Simulation summary

Task: estimate the RPBE+D3 result for the gallium(III) antimonide (100) surface [I-4m2, No. 119] (slab thickness = 13.9 Å) (remark: doubtful: it includes the strain energy of another functional's geometry).
Answer: surface energy σ 0.61 J/m^2

Task: estimate the DFT (PBE) result for the In2AlAs3 (100) surface [I-4m2, No. 119] (slab thickness = 6.3 Å) (remark: doubtful: it includes the strain energy of another functional's geometry).
Answer: surface energy σ 0.56 J/m^2

Q: What does DFT (PBE) give for the C49 titanium disilicide (001) surface (slab thickness = 5.3 Å)?
A: The surface energy σ is 1.76 J/m^2.

Q: What does DFT (PBEsol) give for the Al3NPSb (010) surface [Cm, No. 8] (slab thickness = 5.4 Å)?
A: The surface energy σ is 0.80 J/m^2.